DFT results

r2SCAN predicts that BaZn2F6 in P-31m has a formation enthalpy of -3.12 eV/atom.

r2SCAN gives Ba3Sc4O9 in R-3m a formation enthalpy of -3.53 eV/atom.

r2SCAN predicts that Heusler TbCu2In has a formation enthalpy of -0.38 eV/atom.

r2SCAN predicts that BaSrY2Pd4 in Pmm2 has a formation enthalpy of -0.73 eV/atom.

rev-vdW-DF2 predicts that LiScO2 in I4_1/amd has a formation enthalpy of -3.18 eV/atom.

r2SCAN gives TlBe2F5 in P321 a formation enthalpy of -3.13 eV/atom.

r2SCAN predicts that MgNi2Ga in Fm-3m has a formation enthalpy of -0.30 eV/atom.

r2SCAN predicts that SrNiN in P4_2/mmc has a formation enthalpy of -0.64 eV/atom.

HSE06+D3 predicts that In2GaAs3 in I-4m2 has a formation enthalpy of -0.31 eV/atom.

r²SCAN+rVV10 gives ThClF3 in Pnma a formation enthalpy of -4.00 eV/atom.

r2SCAN gives NaGdS2 in C2/m a formation enthalpy of -2.09 eV/atom.

r2SCAN gives RhSnTe2 in R-3m a formation enthalpy of -0.18 eV/atom.

r²SCAN+rVV10 predicts that GaGe14VO32 in Cm has a formation enthalpy of -1.94 eV/atom.

r²SCAN+rVV10 gives HfAsS4 in Pm a formation enthalpy of -0.86 eV/atom.

BEEF-vdW gives NaCuNb2S4 in R-3m a formation enthalpy of -1.02 eV/atom.

LDA gives InRh5V6O24 in C2/m a formation enthalpy of -2.00 eV/atom.

r²SCAN+rVV10 gives ScOI in P4/nmm a formation enthalpy of -2.80 eV/atom.

r2SCAN gives Ag3NbS4 in P-43m a formation enthalpy of -0.56 eV/atom.

r²SCAN+rVV10 gives Sc4C2PI in R3m a formation enthalpy of -0.95 eV/atom.

r2SCAN gives β1-NiZn in P4/mmm a formation enthalpy of -0.25 eV/atom.

r2SCAN gives ThP2 in P2_1/m a formation enthalpy of -1.23 eV/atom.

PBE gives NaCl-type LaSe a formation enthalpy of -1.99 eV/atom. As measured, it has a formation enthalpy of -398.5 kJ/mol (298 K).

r2SCAN gives Mg2Au3TaO6 in C2/m a formation enthalpy of -1.93 eV/atom.

vdW-DF3-opt2 predicts that Ge2OS in P-1 has a formation enthalpy of -0.75 eV/atom.

LDA predicts that V2Mo5S13 in R3 has a formation enthalpy of -1.03 eV/atom.

r2SCAN predicts that CuNiF4 in Cmmm has a formation enthalpy of -2.01 eV/atom.

HSE06 predicts that Cu4AuSc5O10 in C2/m has a formation enthalpy of -2.49 eV/atom.

r2SCAN gives Ba2MnNbO6 in I4/mmm a formation enthalpy of -2.96 eV/atom.

r2SCAN predicts that Zn2SiO4 phase II has a formation enthalpy of -2.25 eV/atom. In experiments on Zn2SiO4 (R-3), the formation enthalpy is -1636.7 kJ/mol (298 K).

r²SCAN+U gives FeIn(BO3)2 in R-3 a formation enthalpy of -2.28 eV/atom.

r2SCAN gives NdNiIn in P-62m a formation enthalpy of -0.50 eV/atom.

r2SCAN predicts that KTlSiF6 in F-43m has a formation enthalpy of -3.14 eV/atom.